{"compound": "rhombohedral Hg₄SeTe₃", "space_group": "R-3m", "method": "PBEsol", "cell volume per atom [A^3/atom]": 26}
{"compound": "Li2BaS2", "space_group": "I4/mmm", "method": "PBEsol", "cell volume per atom [A^3/atom]": 20}